First-principles data

## Zr4GaC2P (P-6m2)
mBEEF results
remark: doubtful: it includes the strain energy of another functional's geometry
formation energy from the elements: -1.0 eV atom⁻¹

## InTeS₂ (No. 166)
HSE06 results
remark: doubtful: it includes the strain energy of another functional's geometry
formation energy from the elements: -0.3 eV atom⁻¹

## μ-Ta₆Fe₇
PBEsol results
formation energy from the elements: -0.2 eV atom⁻¹

## Pd₂NiGe₄ (No. 166)
r²SCAN results
formation energy from the elements: -0.2 eV atom⁻¹

## AgSbGa2S5 (P3m1), sheet, 1 layer
r2SCAN+D3(BJ) results
remark: doubtful: it includes the strain energy of another functional's geometry
formation energy from the elements: -0.5 eV atom⁻¹

## CoNiIn₁₂ (No. 139)
PBEsol results
formation energy from the elements: 0.0 eV atom⁻¹

## LiVF4 (Cmmm)
r²SCAN results
formation energy from the elements: -3.3 eV atom⁻¹

## La2ScTe2S2 (I4/mmm)
MS-PBEl results
remark: doubtful: it includes the strain energy of another functional's geometry
formation energy from the elements: -1.8 eV atom⁻¹

## Li2TeI6 (R-3)
PBEsol+D3(BJ) results
remark: doubtful: it includes the strain energy of another functional's geometry
formation energy from the elements: -1.0 eV atom⁻¹

## InGa₂P₂Sb (No. 8)
PBEsol results
formation energy from the elements: -0.2 eV atom⁻¹

## CsGaP (Immm)
LDA results
remark: doubtful: it includes the strain energy of another functional's geometry
formation energy from the elements: -0.4 eV atom⁻¹

## ZrNiGe (No. 62)
HSE06 results
remark: doubtful: it includes the strain energy of another functional's geometry
formation energy from the elements: -0.9 eV atom⁻¹